Simulation summary

CuAu-ordered In0.5Ga0.5Sb, point defect H_i; the study of a defect (r²SCAN+rVV10, against HSE06's band edges); defect's formation energy in mid-gap, under the growth that favours it 1.83 eV
Ca2Bi10O17 (calcium bismuth oxide) in P1; r²SCAN+rVV10; shear modulus 15 GPa; Young's modulus 39 GPa
Sc8As3Se4 in C2/m, neutral Se vacancy, Se-rich; r²SCAN; defect formation energy 4.3 eV
monoclinic HfO2 in P21/c, La on Hf's site; r²SCAN, against HSE06's band edges; defect's acceptor level, above the valence-band top 0.79 eV; defect's deepest level, from the nearer band edge 0.79 eV; peak of the defect's emission 3.66 eV; defect's classical barrier to capture 2.71 eV